Computed values

The (010) facet of CeCrS<sub>3</sub> (#62) (film thickness 3.7 Å) was studied in GGA-PBEsol, where its mean NN distance equals 2.317 angstrom, its extent of the slab's atomic coordinates along the surface normal equals 3.000 angstrom and its separation of the closest pair of atoms equals 2.216 angstrom.

A neutral S vacancy (site 5 of 5) in Zn6S5Se (Pm) (24-atom cell, from the pure elements) was studied in PET-OMat-S (machine-learned potential), where its defect formation energy equals 3.58 eV.

A sheet of HfZrVS6 (Cm) (1 layer) was studied in rVV10, where its net spin moment equals 0.11 μB/atom.

Within r²SCAN, a neutral P vacancy (site 1 of 2) in SnIn2GeP4 (Fmm2) (32-atom cell) is found to have a D(E) averaged from about 0.4 eV below to about 0.4 eV above E<sub>F</sub> of 0.139 states/eV per atom.

Within r²SCAN, the (001) facet of Nb<sub>2</sub>Cu (#129) (film thickness 9.0 Å) is found to have a surface energy γ of 3.00 J/m^2.

Within r²SCAN+SOC, BaSrZrMnO<sub>6</sub> (#216) (remark: not the ground state) is found to have a net spin moment of 0.30 μB/atom.

A Li<sub>Mg</sub> center in MgFeBi<sub>2</sub>O<sub>6</sub> (#146) (sublattice concentration 1/4) was studied in r²SCAN+rVV10, where its D(E) averaged from about 0.4 eV below to about 0.4 eV above E<sub>F</sub> equals 0.209 states/eV per atom, its spin polarization near the Fermi level equals 14.93 %, its cell spin magnetic moment equals 13.59 μ_B and its maximum local spin moment equals 3.022 μ_B.

The (101) facet of TaPt (#123) (film thickness 13.8 Å) was studied in GGA-PBEsol, where its surface energy γ equals 2.47 J/m^2.